At the transition-state theory on rev-vdW-DF2//r²SCAN+rVV10 (no better than guessing on published processes) level, the initial uptake of (2,4-dimethylpentadienyl)(ethylcyclopentadienyl)ruthenium after the inhibitor pyridine (100 Pa; a full layer wherever it stays) on bare TiN(100) compared with a-Si₃N₄ terminated by 4.3 NH₂ and 4.3 NH groups per nm² (under 10 Pa of precursor) (remark: this method missed its lab check on sticking probabilities; first steps on ideal surfaces, not a film's selectivity; one patch of a glass that a learned potential made; the limits are for a further step that takes 1 s or no time; the slab has a lower form; this approach missed its lab check on selectivity; uptake on Si3N4 may be too low; uptake on TiN(100) may be too low) shows a lower limit of log10 of the uptake rate on TiN(100) over that on Si3N4 (150 °C) of -78.5 and a upper limit of log10 of the uptake rate on TiN(100) over that on Si3N4 (150 °C) of -71.2.